First-principles data

Within MACE-MPA-0+D3(BJ) (machine-learned potential), K5AuBi2 (R-3m) is found to have a C44 of 2.86 GPa and a Poisson's ratio from the Hill-averaged bulk and shear moduli of 0.345.
Within SevenNet-0 (machine-learned potential), MoNiCu (P-6m2) is found to have a C44 of 46.30 GPa, a Poisson's ratio from the Hill-averaged bulk and shear moduli of 0.368, a longitudinal sound velocity v_l (polycrystalline) of 5.544 km s⁻¹, an isotropic aggregate V_S of 2.536 km s⁻¹ and a Debye temperature derived from elastic moduli of 363.6 K.
TiAg2 (P4/nmm) was studied in HISS, where its C44 equals 48.76 GPa, its Poisson's ratio from the Hill-averaged bulk and shear moduli equals 0.312, its longitudinal sound velocity v_l (polycrystalline) equals 4.349 km s⁻¹, its isotropic aggregate V_S equals 2.272 km s⁻¹ and its Debye temperature derived from elastic moduli equals 291.7 K.
Fe2Pd (Fd-3m) was studied in r2SCAN meta-GGA, where its C44 equals 111.3 GPa, its largest local magnetic moment (spin contribution) equals 2.928 μ_B, its Poisson's ratio from the Hill-averaged bulk and shear moduli equals 0.286, its longitudinal sound velocity v_l (polycrystalline) equals 5.575 km s⁻¹, its isotropic aggregate V_S equals 3.052 km s⁻¹ and its Debye temperature derived from elastic moduli equals 429.9 K.
Ti4CAs2N (P-3m1) was studied in PET-OMAD-S (machine-learned potential), where its C44 equals 151.9 GPa, its Poisson's ratio from the Hill-averaged bulk and shear moduli equals 0.271, its longitudinal sound velocity v_l (polycrystalline) equals 7.093 km s⁻¹, its isotropic aggregate V_S equals 3.976 km s⁻¹ and its Debye temperature derived from elastic moduli equals 564.4 K.
Sr2CuAl (R3m) was studied in MACE-MPA-0 (machine-learned potential), where its C44 equals 7.79 GPa, its Poisson's ratio from the Hill-averaged bulk and shear moduli equals 0.288, its longitudinal sound velocity v_l (polycrystalline) equals 3.153 km s⁻¹, its isotropic aggregate V_S equals 1.722 km s⁻¹ and its Debye temperature derived from elastic moduli equals 176.2 K.
TaNb2P3 (I41md) was studied in MACE-MPA-0 (machine-learned potential), where its C44 equals 111.1 GPa, its Poisson's ratio from the Hill-averaged bulk and shear moduli equals 0.261, its longitudinal sound velocity v_l (polycrystalline) equals 6.664 km s⁻¹, its isotropic aggregate V_S equals 3.789 km s⁻¹ and its Debye temperature derived from elastic moduli equals 502.9 K.
LaMnBiO6 (P312) was studied in PET-OMat-S (machine-learned potential) (remark: not the ground state), where its C44 equals 50.17 GPa, its Poisson's ratio from the Hill-averaged bulk and shear moduli equals 0.328, its longitudinal sound velocity v_l (polycrystalline) equals 5.380 km s⁻¹, its isotropic aggregate V_S equals 2.722 km s⁻¹ and its Debye temperature derived from elastic moduli equals 373.8 K.
Within PET-MAD-S 1.6+D3(BJ) (machine-learned potential), In4Te2SeS (R3m) is found to have a C44 of 11.43 GPa and a Poisson's ratio from the Hill-averaged bulk and shear moduli of 0.265.
Ti5Pt3 (P-4m2) was studied in PET-MAD-S 1.6 (machine-learned potential), where its C44 equals 62.06 GPa, its Poisson's ratio from the Hill-averaged bulk and shear moduli equals 0.310, its longitudinal sound velocity v_l (polycrystalline) equals 4.927 km s⁻¹, its isotropic aggregate V_S equals 2.586 km s⁻¹ and its Debye temperature derived from elastic moduli equals 344.8 K.
BaSrZn2Si2 (P-3m1) was studied in HSE06 hybrid DFT, where its C44 equals 35.41 GPa, its Poisson's ratio from the Hill-averaged bulk and shear moduli equals 0.182, its longitudinal sound velocity v_l (polycrystalline) equals 4.795 km s⁻¹, its isotropic aggregate V_S equals 2.990 km s⁻¹ and its Debye temperature derived from elastic moduli equals 332.9 K.
Within HSE06 hybrid DFT, LaYGaIn (F-43m) is found to have a C44 of 49.30 GPa, a Poisson's ratio from the Hill-averaged bulk and shear moduli of 0.280, a longitudinal sound velocity v_l (polycrystalline) of 3.892 km s⁻¹, an isotropic aggregate V_S of 2.153 km s⁻¹ and a Debye temperature derived from elastic moduli of 238.3 K.
Within MACE-MPA-0 (machine-learned potential), ScTiAg8 (P4/m) is found to have a C44 of 48.46 GPa, a Poisson's ratio from the Hill-averaged bulk and shear moduli of 0.343, a longitudinal sound velocity v_l (polycrystalline) of 3.891 km s⁻¹, an isotropic aggregate V_S of 1.903 km s⁻¹ and a Debye temperature derived from elastic moduli of 243.0 K.
Sc3GeTe2 (P-3m1) was studied in PET-OMAD-S (machine-learned potential), where its C44 equals 62.69 GPa, its Poisson's ratio from the Hill-averaged bulk and shear moduli equals 0.231, its longitudinal sound velocity v_l (polycrystalline) equals 4.840 km s⁻¹, its isotropic aggregate V_S equals 2.864 km s⁻¹ and its Debye temperature derived from elastic moduli equals 331.3 K.
potassium azide (R-3m) was studied in DFT-LDA, where its C44 equals -0.81 GPa.
Within MACE-MPA-0 (machine-learned potential), Pd5Ni (P4/mmm) is found to have a C44 of 84.34 GPa, a Poisson's ratio from the Hill-averaged bulk and shear moduli of 0.339, a longitudinal sound velocity v_l (polycrystalline) of 4.516 km s⁻¹, an isotropic aggregate V_S of 2.228 km s⁻¹ and a Debye temperature derived from elastic moduli of 303.6 K.
Within EAM (force field), Zr8Co2CuNi (P422) is found to have a C44 of 51.26 GPa, a Poisson's ratio from the Hill-averaged bulk and shear moduli of 0.371, a longitudinal sound velocity v_l (polycrystalline) of 4.796 km s⁻¹, an isotropic aggregate V_S of 2.169 km s⁻¹ and a Debye temperature derived from elastic moduli of 277.5 K.
Li2ReCl6 (R-3) was studied in rVV10, where its C44 equals 6.34 GPa, its largest local magnetic moment (spin contribution) equals 2.012 μ_B and its Poisson's ratio from the Hill-averaged bulk and shear moduli equals 0.269.
Within PET-MAD-S 1.6 (machine-learned potential), AuCuIn2O4 (P-6m2) is found to have a C44 of 14.29 GPa, a Poisson's ratio from the Hill-averaged bulk and shear moduli of 0.385, a longitudinal sound velocity v_l (polycrystalline) of 4.680 km s⁻¹, an isotropic aggregate V_S of 2.025 km s⁻¹ and a Debye temperature derived from elastic moduli of 281.1 K.
Within PET-OMAD-S (machine-learned potential), Ga5P2As2Sb (R3m) is found to have a C44 of 31.72 GPa, a Poisson's ratio from the Hill-averaged bulk and shear moduli of 0.267, an empirical-model Hv of 5.413 GPa, a longitudinal sound velocity v_l (polycrystalline) of 4.755 km s⁻¹, an isotropic aggregate V_S of 2.679 km s⁻¹ and a Debye temperature derived from elastic moduli of 313.5 K.
Al6P2As3Sb (P3m1) was studied in PET-MAD-S 1.6 (machine-learned potential), where its C44 equals 32.36 GPa, its Poisson's ratio from the Hill-averaged bulk and shear moduli equals 0.263, its empirical-model Hv equals 5.820 GPa, its longitudinal sound velocity v_l (polycrystalline) equals 5.929 km s⁻¹, its isotropic aggregate V_S equals 3.361 km s⁻¹ and its Debye temperature derived from elastic moduli equals 390.5 K.
Within PET-MAD-S 1.6 (machine-learned potential), CsCaLaCl6 (P312) is found to have a C44 of 6.52 GPa, a Poisson's ratio from the Hill-averaged bulk and shear moduli of 0.309, a longitudinal sound velocity v_l (polycrystalline) of 2.680 km s⁻¹, an isotropic aggregate V_S of 1.408 km s⁻¹ and a Debye temperature derived from elastic moduli of 139.3 K.
Within PET-OMAD-S (machine-learned potential), MgGa2SnN4 (I-42m) is found to have a C44 of 106.6 GPa, a Poisson's ratio from the Hill-averaged bulk and shear moduli of 0.284, a longitudinal sound velocity v_l (polycrystalline) of 6.735 km s⁻¹, an isotropic aggregate V_S of 3.696 km s⁻¹ and a Debye temperature derived from elastic moduli of 527.3 K.
LuNiSiN (P4/nmm) was studied in PET-OMAD-S (machine-learned potential), where its C44 equals 71.78 GPa, its Poisson's ratio from the Hill-averaged bulk and shear moduli equals 0.317, its longitudinal sound velocity v_l (polycrystalline) equals 5.063 km s⁻¹, its isotropic aggregate V_S equals 2.619 km s⁻¹ and its Debye temperature derived from elastic moduli equals 373.0 K.
Within HSEsol, MgNbNi2 (P4/mmm) is found to have a C44 of 96.12 GPa, a Poisson's ratio from the Hill-averaged bulk and shear moduli of 0.308, a longitudinal sound velocity v_l (polycrystalline) of 5.609 km s⁻¹, an isotropic aggregate V_S of 2.957 km s⁻¹ and a Debye temperature derived from elastic moduli of 414.7 K.
Within DFT (PBEsol), Ag2ZnGeTe4 (I-4) is found to have a C44 of 23.50 GPa, a Poisson's ratio from the Hill-averaged bulk and shear moduli of 0.343, a longitudinal sound velocity v_l (polycrystalline) of 3.451 km s⁻¹, an isotropic aggregate V_S of 1.688 km s⁻¹ and a Debye temperature derived from elastic moduli of 182.5 K.
Nb4CSb2P (P-3m1) was studied in PET-OMat-S (machine-learned potential), where its C44 equals 99.79 GPa, its Poisson's ratio from the Hill-averaged bulk and shear moduli equals 0.313, its longitudinal sound velocity v_l (polycrystalline) equals 5.472 km s⁻¹, its isotropic aggregate V_S equals 2.854 km s⁻¹ and its Debye temperature derived from elastic moduli equals 365.4 K.
Hg5S3Te2 (I-4m2) was studied in Stillinger-Weber (force field), where its C44 equals 22.65 GPa, its Poisson's ratio from the Hill-averaged bulk and shear moduli equals 0.358, its longitudinal sound velocity v_l (polycrystalline) equals 3.089 km s⁻¹, its isotropic aggregate V_S equals 1.455 km s⁻¹ and its Debye temperature derived from elastic moduli equals 160.1 K.
Zn7S2Te5 (R3m) was studied in PET-MAD-S 1.6 (machine-learned potential), where its C44 equals 23.80 GPa, its Poisson's ratio from the Hill-averaged bulk and shear moduli equals 0.284, its longitudinal sound velocity v_l (polycrystalline) equals 4.067 km s⁻¹, its isotropic aggregate V_S equals 2.232 km s⁻¹ and its Debye temperature derived from elastic moduli equals 250.4 K.
Within PET-OMat-S+D3(BJ) (machine-learned potential), MgAs2 (I4122) is found to have a C44 of 21.04 GPa and a Poisson's ratio from the Hill-averaged bulk and shear moduli of 0.358.
Ga4SnSb2Te (I-42m) was studied in PET-OMAD-S (machine-learned potential), where its C44 equals 31.39 GPa, its Poisson's ratio from the Hill-averaged bulk and shear moduli equals 0.276, its longitudinal sound velocity v_l (polycrystalline) equals 3.752 km s⁻¹, its isotropic aggregate V_S equals 2.086 km s⁻¹ and its Debye temperature derived from elastic moduli equals 225.3 K.
Hf3TaC4 (I4/mmm) was studied in PET-OMat-S (machine-learned potential), where its C44 equals 165.0 GPa, its Poisson's ratio from the Hill-averaged bulk and shear moduli equals 0.205, its longitudinal sound velocity v_l (polycrystalline) equals 6.178 km s⁻¹, its isotropic aggregate V_S equals 3.761 km s⁻¹ and its Debye temperature derived from elastic moduli equals 538.1 K.